{"compound": "amorphous SiO2 with 1.4 free OH per nm²", "system": "etch step (*O)SiF3 + H2O(g) → *OH + SiF3(OH)(g) (H2O breaking the last Si-O back bond; once the site has reacted with 2 HF), at the Si that starts bonded to F at 1.56, F at 1.57, F at 1.58 and O at 1.59 Å, whose 1.59 Å bond breaks, 1.45 nm² cell", "method": "HSE06-D3(BJ)//r2SCAN+rVV10", "remark": "one patch of a glass that a learned potential made; one site of one small amorphous model; the surface is metastable, as it has a lower form", "vacuum-referenced energy of the slab's lowest unoccupied state after reaction and desorption of any volatile product [eV]": -1.64}
{"compound": "hydroxylated monoclinic HfO2(-111), with 2.3 terminal OH and 2.3 bridging OH per nm²", "system": "reaction O-H* + AsCl3 → O-AsCl2* + HCl (first ligand exchange), 1.31 nm² cell", "method": "HSE06-D3(BJ)//r2SCAN+rVV10", "remark": "the reference surface relaxed to a lower form; the surface rearranged as it relaxed", "E_LUMO − E_vac of the slab after reaction, with any gaseous byproduct removed [eV]": -2.77}